two-step thermal ALD of Rh on Rh(111), with a Rh(CH2CHCH2)(CO)2 dose followed by a 1,3-cyclohexadiene dose, doses: 10 Pa for 2 s then 100 Pa for 10 s, with 5 s purges, chd: 1,3-cyclohexadiene by a mean-field microkinetic model on rev-vdW-DF2 (worse than guessing on published processes) (remark: this model missed its lab check; the model has no sink for the precursor's carbon, so any that stays limits growth; no growth of Rh, with solid C favoured; that may be false, as this functional puts deposition too far uphill; a gap in growth may be false, as a full layer can jam in the model) → net per-cycle Rh growth at 300 °C 0.00 atoms/nm², net per-cycle Rh growth at 400 °C 0.00 atoms/nm²